Within PW6B95-D3(BJ)//ωB97X-D3(BJ), the gas-phase ligand-exchange reaction Ga(C<sub>2</sub>H<sub>5</sub>)<sub>3</sub> + SiH<sub>3</sub>N(CH<sub>3</sub>)<sub>2</sub> → Ga(N(CH<sub>3</sub>)<sub>2</sub>)(C<sub>2</sub>H<sub>5</sub>)<sub>2</sub> + SiH<sub>3</sub>CH<sub>2</sub>CH<sub>3</sub> (remark: not checked against measurements) is found to have an activation enthalpy at 298 K relative to the separated reactants on the singlet surface of 44.6 kJ mol⁻¹.

Within hybrid DFT (HSE06), the complex formed by a missing tin atom and niobium incorporated on the tin sublattice (VSn–NbSn) in rutile tin(IV) oxide (space group No. 136) (charge -2, spin 1/2, about C1 symmetry, nucleus: Sn with 6 O at 1.94 to 2.10 Å, 4.73 Å from the atom with the most spin) is found to have a Voronoi spin population of the atom of 0.000 electrons.

the reaction I2* → 2 I* on Al/Rh-terminated RhAl(110) was studied in harmonic transition-state theory on r2SCAN+rVV10//rev-vdW-DF2 (remark: the same calculation in rev-vdW-DF2 missed its lab check on barriers; no saddle, as the path falls straight to the products; a reactant or product has no intact minimum), where its log10 of the site-normalized backward rate constant in s⁻¹ at unit coverages, 300 °C equals -12.1.

Within HSE06 ΔSCF on r2SCAN+rVV10 geometries, an N atom (in C6H18N3Zr; bonded to 2 C and Zr; accepting an H bond from O; one of 3 alike) of the adsorbed product of the step O-H* + Zr(NMe2)4 → O-Zr(NMe2)3* + HNMe2 on a-Ta<sub>2</sub>O<sub>5</sub> with OH coverage of 4.7 nm⁻² (coverage 0.79 per nm²) (remark: its lab check passed, but had no case like this; one small patch, and a learned potential made the glass; the surface is metastable, as it has a lower form; the product may have lower forms) is found to have a N 1s binding energy (referenced to the vacuum level of the adsorbate-free surface, calibrated to one measured line) of 402.62 eV.

the reactant complex of the gas-phase oxidative addition MoHCp(CO)2 + CH3CH2I → MoH(C2H5)CpI(CO)2 (singlet) was studied in ωB97M-V//ωB97X-D3(BJ) (remark: not checked against measurements), where its enthalpy relative to the separated reactants at 298 K equals -102.5 kJ mol⁻¹.

Within RPBE on r2SCAN geometries, rhodium incorporated on the tantalum sublattice (RhTa) in TiTaN<sub>2</sub> (space group No. 141) (an ordered alloy) (remark: not checked against measurements) is found to have a Rh impurity formation energy, referenced to bulk Rh and bulk Ta of 2.82 eV.

A B atom (in BF2; bonded to 2 F, and to 2 O of the surface) of reacted BF3 (split into BF2 (on Hf and O) and F (on Hf)) on bare m-HfO<sub>2</sub>(001) surface (coverage 0.95 per nm²) was studied in PBEsol ΔSCF on r2SCAN+rVV10 geometries (remark: not checked against measurements; the surface is metastable, as it has a lower form; other products may be lower), where its shift in B 1s core ionisation energy relative to boron attached to 3 F in BF<sub>3</sub> gas equals -3.59 eV.

Within r2SCAN molecular dynamics, a recoiling Se atom in WSe2 (2H polytype, bonded to 3 W, 150-atom cell at 0 K, at r2SCAN+rVV10's lattice) (remark: not checked against measurements) is found to have an average displacement threshold energy for creating any lasting defect, over 6 random directions of 33.4 eV, a lowest displacement threshold among 12 trial directions, for any lasting damage of 10.4 eV, an average E<sub>d</sub> for Frenkel-pair formation, not necessarily of the PKA, over 6 random directions of 33.4 eV and a lowest threshold displacement energy for a Frenkel pair, not necessarily of the struck atom, of 12 directions tried of 10.4 eV.

Within hybrid DFT (HSE06), the complex formed by a missing yttrium atom and zirconium incorporated on the yttrium sublattice (VY–ZrY) in bixbyite yttrium sesquioxide (charge -1, spin 1/2, on the Y site with 6 O at a mean 2.28 Å and the Y site with 6 O at a mean 2.28 Å, about C1 symmetry, nucleus: Zr with 6 O at 1.98 to 2.28 Å, part of the defect, 5.71 Å from the atom with the most spin) (remark: this charge is never the stable one; the isotropic part lacks core polarization) is found to have an axial hyperfine parameter b of ⁹¹Zr (defined by A∥ = a + 2b) of -0.04 MHz.

Silicon incorporated on the oxygen sublattice (SiO) in cubic lanthanum sesquioxide (space group No. 206) was studied in DD-RSH-CAM (remark: an unsure finite-size correction), where its ZPL energy for hole capture by the +5 charge state equals 3.26 eV, its lattice relaxation energy for hole capture by the +5 charge state equals 0.72 eV, its mean phonon energy E<sub>ph</sub> for capture of a hole by the +5 charge state equals 50 meV, its lower limit of the Huang-Rhys parameter for hole capture at q = +5 equals 14.4, its ΔE<sub>b</sub> (classical, nonradiative hole capture, q = +5) equals 2.23 eV and its PL peak position for radiative hole capture by the +5 charge state equals 2.54 eV.

an O vacancy near the interface of SiO<sub>2</sub> on the (0001) and (000-1) faces of 4H-SiC (3.5 Å into the amorphous SiO2 from interface 1, the Si face, (0001), of 4H-SiC against SiO2, total charge 0, reaction: Si-Si + a free H atom → Si• + H-Si, or a bridge of H) was studied in hybrid DFT (HSE06) (remark: one path at one site in one model; the start is hardly a minimum; the reactants have a lower arrangement; the products have a lower arrangement; not checked against measurements), where its energy difference between final and initial states, E<sub>f</sub> − E<sub>i</sub> equals -2.07 eV.

The band of the Ge-O stretch of O bonded to Ge and Hf (mixed with the Hf-O stretch of O bonded to Ge and Hf; the lower in wavenumber of 2 such; one mode per cell) at the reacting site after the step O-H* + Hf(NMe2)4 → O-Hf(NMe2)3* + HNMe2 on germanium (100)-(2×1) surface with one OH group and one hydrogen atom per dimer and the groups lined up on one side of the row (1.3 nm² cell) was studied in rev-vdW-DF2 (remark: the product may have lower forms), where its mean internuclear distance r of the bonds taking part in the stretch equals 1.786 Å.